First-principles data

r²SCAN run on Hf3N (space group P6322), element: Hf finished: average Hf 4f7/2 screening shift = 0.18 eV